Computed values

[harmonic transition-state theory on RPBE//rev-vdW-DF2] reaction Ru(CH2CHCHCH2)(PhEt)* → Ru(cyclo[C(CHCH3)CHCHCHCHCH])(CH2CHCHCH2)* + H* on Ru(0001) precovered with 10.1 H per nm², 1.59 nm² cell, PhEt: ethylbenzene (remark: an adsorbate's ring lies on the surface, and has nearly left its metal; the search may have missed a lower arrangement of the layer; may be too fast, as any rise to the separated fragments isn't counted): log10 of the forward rate constant in s⁻¹ (200 °C) = 6.1, log10 of the forward rate constant in s⁻¹ (300 °C) = 7.2, log10 of the forward rate constant in s⁻¹ (400 °C) = 8.0
[ωB97X-D3(BJ)] ligand redistribution SiHBr3(g) + AlH3(g) → SiH2Br2(g) + AlH2Br(g): reaction entropy at 298 K and 1 bar = 19.5 J/(mol K), zero-point contribution to the reaction enthalpy = 6.9 kJ/mol